Computed values

At the r²SCAN+D3(BJ)-ATM level, monoclinic VNbO5 (space group P2_1/m, #11) shows an E_mix (ref. V2O5 and Nb2O5, both P21/m) of 36.43 meV atom⁻¹.